Computed values

rVV10 predicts that a free-standing 2D crystal of Hf3S2SeTe3 (#146) (1L) has a heat of formation of -1.04 eV per atom.
WC gives ScAl2B3N6 (#157) a heat of formation of -0.97 eV per atom.
PBEsol gives yttrium indium carbide (Y6In2C) (#225) a heat of formation of -0.48 eV per atom.
TM predicts that chromium carbide (Cr3C2) (#63) (remark: doubtful: it includes the strain energy of another functional's geometry) has a heat of formation of -0.12 eV per atom. Experimentally, Cr3C2 (Pnma) has a formation enthalpy of -85.4 kJ/mol (298 K).
SCAN+rVV10 predicts that La4FeRuRh2Ge8 (Cm) (remark: doubtful: it includes the strain energy of another functional's geometry) has a heat of formation of -0.84 eV per atom.
r2SCAN gives In3Ga2PAs4 (Cm) a heat of formation of -0.41 eV per atom.
HSE06 gives magnesium cadmium zinc telluride (Mg2CdZnTe4) (#8) (remark: doubtful: it includes the strain energy of another functional's geometry) a heat of formation of -0.80 eV per atom.
r²SCAN+SOC predicts that Mo2P3As (#8) (remark: doubtful: it includes the strain energy of another functional's geometry) has a heat of formation of -0.49 eV per atom.
r²SCAN+rVV10 gives MoPt2Se4STe (#1) a heat of formation of -0.37 eV per atom.
LDA predicts that YScTa2Ir4P4 (#6) (remark: doubtful: it includes the strain energy of another functional's geometry) has a heat of formation of -0.76 eV per atom.
vdW-DF gives In2AlGa2P3S3 (Pmm2) a heat of formation of -0.62 eV per atom.
HSE06 gives strontium iridium silicide (SrIrSi) (#129) (remark: doubtful: it includes the strain energy of another functional's geometry) a heat of formation of -0.84 eV per atom.
optB88-vdW gives the Y-Rh-In-Al compound Y3RhIn2Al3 (#189) (remark: doubtful: it includes the strain energy of another functional's geometry) a heat of formation of -0.68 eV per atom.
HSE06 predicts that the Eu-Cu-Ga compound EuCuGa2 (#63) has a heat of formation of -0.41 eV per atom.
r²SCAN+SOC gives Cs2PbF2Cl2 (I4/mmm) (remark: doubtful: it includes the strain energy of another functional's geometry) a heat of formation of -2.32 eV per atom.
mBEEF predicts that BaN3Cl (#11) has a heat of formation of -1.09 eV per atom.
r2SCAN gives the Sc-Ag-Zn-Cd compound Sc8Ag4Zn3Cd (#42) a heat of formation of -0.34 eV per atom.
r2SCAN gives the V-Ir-Rh compound V12IrRh3 (#202) a heat of formation of -0.42 eV per atom.
HSE06 gives tin telluride (SnTe3) (#129) (remark: doubtful: it includes the strain energy of another functional's geometry) a heat of formation of -0.05 eV per atom.
HSE06 gives mercury phosphide (HgP2) (#33) a heat of formation of -0.04 eV per atom.
LDA+SOC predicts that a sheet of AlSiTe (R-3m) (1 layer) has a heat of formation of -0.19 eV per atom.
LDA gives a free-standing 2D crystal of zirconium niobium telluride (Zr2NbTe6) (#12) (1L) (remark: doubtful: it includes the strain energy of another functional's geometry) a heat of formation of -0.62 eV per atom.
MACE-MPA-0 (machine-learned potential) gives CoRhAs2P2 (#7) a heat of formation of -0.50 eV per atom.
optB88-vdW predicts that zirconium tantalum germanide (Zr2TaGe2) (#127) has a heat of formation of -0.63 eV per atom.
r²SCAN+SOC gives calcium rhodium phosphide (CaRhP) (#109) (remark: doubtful: it includes the strain energy of another functional's geometry) a heat of formation of -1.12 eV per atom.
r2SCAN gives CuPd5AuSn (Amm2) a heat of formation of -0.29 eV per atom.
r2SCAN predicts that Ba2CaMgCd2P2As2 (#8) has a heat of formation of -1.00 eV per atom.
HSE06 gives Cs4Pb3GeSb4 (Cm) a heat of formation of -0.33 eV per atom.
r2SCAN predicts that potassium sodium copper sulfide (KNaCu2S2) (#44) has a heat of formation of -0.81 eV per atom.
MACE-MPA-0 (machine-learned potential) predicts that tungsten nickel phosphide (WNiP) (#189) has a heat of formation of -0.38 eV per atom.
LDA predicts that Ca4Cd3HgGe4 (I-42m) (remark: doubtful: it includes the strain energy of another functional's geometry) has a heat of formation of -0.49 eV per atom.
r2SCAN predicts that KScSe2 (R3m) has a heat of formation of -1.87 eV per atom.